Computed values

Li3La2Ca (P4/mmm) / r2SCAN+SOC / mean atomic volume: 30 A^3/atom
ordered BaS0.2Se0.8 (Immm) / PET-OMat-S (machine-learned potential) / mean atomic volume: 37 A^3/atom